DFT results

Compound & Space group & Method & Bulk modulus [GPa] \\
\hline
As1 Ge1 Ni6 & P4/mmm, tetragonal & r2SCAN & 210 \\